First-principles data

rSCAN predicts that the silver gold aluminum sulfide AgAuAl2S4 (I-4, no. 82) (remark: doubtful: the cell and its end members may not have kept one structure) has a ΔE_mix vs. I-42d AgAlS2 and I-42d AuAlS2 of -0.733 meV/atom.